DFT results

With GGA-PBEsol, we obtain for the band of the skeletal bend at Mo bonded to three N and O (mixed with the skeletal bend at C bonded to three C and N; Mo-N stretch of N bonded to C and Mo; the higher in wavenumber of 2 such; one mode per cell) at the reacting site after the step O-H* + Mo(NtBu)2(NMe2)2 → O-Mo(NtBu)2(NMe2)* + HNMe2 on SiO2(101) (α-cristobalite, 4.9 single silanols/nm²) (1.6 nm² per periodic cell) (remark: such values missed their lab check in r2SCAN+rVV10; the product may have lower forms) a harmonic wavenumber of 624 cm-1. With rev-vdW-DF2, we obtain for GaSe (monolayer, free-standing), defect: V_Se (remark: not checked against measurements) a formation energy when neutral (from solid Se) of 2.48 eV, a formation energy when neutral (Ga-rich) of 1.42 eV and a formation energy when neutral (Se-rich) of 2.48 eV. Calculations on a 4-layer stack of InSe in AbbA CaaC AbbA BccB stacking (stacking notation starts at the bottom, capitals mark anions) with r2SCAN+rVV10 (remark: not checked against measurements) yield a computed band gap of 1.18 eV. With rev-vdW-DF2, we obtain for H adatom on Ir(111) precovered with 11.6 F atoms per nm² (slab cell with a surface area of 1.03 nm²) a net Bader charge on the adsorbate of 0.03 e, a work function change on adsorption of -0.03 eV and a highest harmonic wavenumber of the adsorbate of 2140 cm-1.